Computed values

hexagonal Pt$_{3}$SnBi$_{2}$ in P6$_{3}$/mmc, compare: mixture by LDA against the same mixture relaxed again => formation energy with respect to competing phases (LDA) 25 meV per atom
Pt6InSb in Fm-3m by DFT (r2SCAN) => heat of formation -0.32 eV/atom